the reaction SiCl3* → SiCl2* + Cl* on Si-terminated PtSi(011) (axes b < a < c) | optB88-vdW//rev-vdW-DF2 (remark: not checked against measurements) | reaction energy (each species adsorbed separately): -0.31 eV
amorphous HfO₂ with 6.7 OH/nm², reaction O-H* + benzaldehyde → O-(benzaldehyde·H)*, 1.19 nm² cell | optB88-vdW//r2SCAN+rVV10 (remark: not checked against measurements; one patch of a glass that a learned potential made) | reaction energy (from the separated reactants to the adsorbed products): -0.68 eV
the reaction TiH(CH3)Cl2* → Ti(CH3)Cl2* + H* on Al-terminated Al3Ti(110) | r2SCAN+rVV10//rev-vdW-DF2 (remark: this method puts whole depositions too far uphill; may include the slab's own magnetism) | reaction energy (each species adsorbed separately): 0.31 eV
Si₃₆N₂₂C₂₈H₅₄ model of a-SiCN:H at 39 at% H, reaction Si-CH3 + HF → Si-F + CH4 of one molecule with one Si-CH3 bond, at one 1.87 Å bond picked for a low transition state, with the attacked Si bonded to 2 N and 2 C, and the leaving C to 3 H and 1 Si at angles of 110°, 111° and 113° to the bond | rev-vdW-DF2 on r2SCAN+rVV10 geometries (remark: the same calculation in r2SCAN+rVV10 missed its lab check on reaction energies; the glass is a bond-switching model) | reaction energy (from the free gas and the empty glass, with the by-product removed to the gas, negative if favourable): -1.49 eV
amorphous SiO₂ with 4.1 OH/nm², reaction [C4H12NSi]* + Ru(chd)(CO)3 → [C4H12NSi]Ru(chd)(CO)2* + CO (Ru(chd)(CO)3 = tricarbonyl(1,3-cyclohexadiene)ruthenium) at a full inhibitor layer of bis(dimethylamino)dimethylsilane (bound by SiMe2(NMe2)2 + H* → SiC4H12N* + C2H7N; 2.1 per nm²), less one molecule per cell,, 1.45 nm² cell | ωB97M-V//r2SCAN+rVV10 (remark: not checked against measurements; one patch of a glass that a learned potential made; the reference layer relaxed to a lower form; the slab has a lower form) | reaction energy (from the separated reactants to the adsorbed products): 0.23 eV | reaction energy (from the separated reactants to the separated products): 0.41 eV
SiBr(CH₃)₃(a) → Si(CH₃)₃(a) + Br(a) on the W(110) facet | rev-vdW-DF2 (remark: not checked against measurements) | reaction energy (each species adsorbed separately): -1.67 eV
reaction acac* → CH3C(CH)O* + CH3CO* on Si-terminated CoSi2(111), acac: acetylacetonate | RPBE//rev-vdW-DF2 (remark: not checked against measurements) | reaction energy (each species adsorbed separately): -0.43 eV
bare (0001) surface of α-Al₂O₃, ligand transfer O* + CCl4 → O-CCl3* + Cl*, which hands Cl to a top Al atom (originally bonded to 3 O), 1.37 nm² cell | RPBE//r2SCAN+rVV10 (remark: not checked against measurements; other bonds change too) | reaction energy (from the separated reactants to the product): -2.51 eV